YCoAl₂ (Cmcm, no. 63)
functional: DFT-r2SCAN
r2SCAN electron-phonon resistivity at 300 K in the lowest-resistivity direction, including any SOC correction: 25.87 uOhm cm

RbSbBrF₃ (P-1, no. 2)
functional: DFT-HSE06
calculated minimum vertical gap between the valence and conduction bands: 4.92 eV

CdGaPS (P3m1, no. 156)
functional: DD-RSH-CAM with spin-orbit coupling
offset of the lowest direct gap above the band gap calculated with DD-RSH-CAM: 0.00 eV

Ca₃Cu₄Zn₄ (Immm, no. 71)
functional: DFT-r2SCAN
shear modulus μ: 26 GPa
E: 69 GPa